β-Ga2O3, oxygen self-interstitial next to the oxygen self-interstitial; DFT-HSE06 (remark: O_i–O_i(-4) may not be converged); (-2/-4) transition level above the valence band: 3.87 eV; (-2/-4) transition level below the conduction band: 0.31 eV
Zn2SeS (No. 115), selenium-site vacancy; DD-RSH-CAM; (+2/0) transition level above the valence band: 1.77 eV; (+2/0) transition level below the conduction band: 1.61 eV; (0/-1) acceptor level above the valence band: 2.84 eV; (0/-1) acceptor level below the conduction band: 0.54 eV; (-1/-2) double acceptor level above the valence band: 3.02 eV; (-1/-2) double acceptor level below the conduction band: 0.36 eV
Pb2Ti3O8 (C2/m), Tl on Pb's site; r²SCAN+rVV10 with HSE06 band edges; (+1/-1) transition level above the valence band: 0.81 eV; (+1/-1) transition level below the conduction band: 2.01 eV
ZnSnSbAs (Cc), Al on Sn's site; DFT-HSE06; (0/-1) acceptor level above the valence band: 0.01 eV; (0/-1) acceptor level below the conduction band: 0.50 eV